Simulation summary

Within r2SCAN+U, tantalum tungsten oxide (TaWO<sub>5</sub>) [P2<sub>1</sub>/c, no. 14] is found to have a spin-spiral stabilization energy relative to the most stable collinear configuration of 0.0 meV per magnetic atom, a spin-spiral rotation angle per unit length of 0 ° per nm, a deviation from collinearity of the nearest mutually rotated spins in the spin spiral of 0.00 deg and a fractional lowering of the spin-twist energy by competing exchange of 5 %.

Within DFT (r2SCAN), barium yttrium copper oxide (BaYCuO<sub>3</sub>) [Pnma, no. 62] is found to have a heat of formation of -2.64 eV atom⁻¹.